Computed values

formula; space group; functional; remark; E_form [eV/atom]
Zn2Bi; I41/amd; LDA; doubtful: it includes the strain energy of another functional's geometry; 0.21